When the Au interstitial (Auᵢ) in baddeleyite-type HfO₂ (net spin 0 μB at charge +3 and 1 μB at charge +2) is calculated with HSE06 (remark: one charge is never the lowest (negative U); the host also self-traps holes; such barriers missed their lab check, and real ones can be far lower), the classical capture barrier from the configuration-coordinate curves (hole capture at charge +2) is 0.18 eV and the Marcus capture barrier (hole capture at charge +2) is 0.12 eV. When P on Si's site in β-Si3N4 [P63/m] (net spin 0 μB at charge +1 and 1 μB at charge 0) is calculated with HSE06 (remark: one charge is never the lowest (negative U); such barriers missed their lab check, and real ones can be far lower), the classical capture barrier from the configuration-coordinate curves (hole capture at charge 0) is 1.09 eV.